{"compound": "MnPtSi", "space_group": "F-43m", "method": "r2SCAN, for the best-conducting or the mean polarisation", "remark": "above a zero of ε1 at 1.76 eV that is too damped to count", "lowest plasmon excitation energy (polarization-averaged or polarized along the best-conducting direction) [eV]": 16.84}
{"compound": "La2OTe4", "space_group": "Amm2", "method": "r2SCAN, for the best-conducting or the mean polarisation", "remark": "above a zero of ε1 at 2.57 eV that is too damped to count", "lowest plasmon excitation energy (polarization-averaged or polarized along the best-conducting direction) [eV]": 14.51}
{"compound": "MgScZr2N4", "space_group": "I-4m2", "method": "r2SCAN, for the best-conducting or the mean polarisation", "lowest plasmon excitation energy (polarization-averaged or polarized along the best-conducting direction) [eV]": 1.83}
{"compound": "CaAuAl", "space_group": "Pnma", "method": "r2SCAN, for the best-conducting or the mean polarisation", "remark": "above a zero of ε1 at 1.92 eV that is too damped to count", "lowest plasmon excitation energy (polarization-averaged or polarized along the best-conducting direction) [eV]": 12.65}
{"compound": "YZrTe2", "space_group": "R-3m", "method": "r2SCAN, for the best-conducting or the mean polarisation", "remark": "above a zero of ε1 at 0.43 eV that is too damped to count", "lowest plasmon excitation energy (polarization-averaged or polarized along the best-conducting direction) [eV]": 16.57}
{"compound": "Mg2ScS3", "space_group": "P-3m1", "method": "r2SCAN+rVV10, for the best-conducting or the mean polarisation", "remark": "above a zero of ε1 at 1.38 eV that is too damped to count", "lowest plasmon excitation energy (polarization-averaged or polarized along the best-conducting direction) [eV]": 18.89}
{"compound": "Ca4RuSi", "space_group": "P4/nmm", "system": "wavelength: 633, thickness: 10", "method": "PBEsol, for the best-conducting or the mean polarisation", "remark": "above a zero of ε1 at 3.35 eV that is too damped to count", "lowest plasmon excitation energy (polarization-averaged or polarized along the best-conducting direction) [eV]": 6.87}
{"compound": "ordered K0.5Na0.5Au2", "space_group": "F-43m", "method": "r2SCAN, for the best-conducting or the mean polarisation", "remark": "above a zero of ε1 at 1.07 eV that is too damped to count", "lowest plasmon excitation energy (polarization-averaged or polarized along the best-conducting direction) [eV]": 2.43}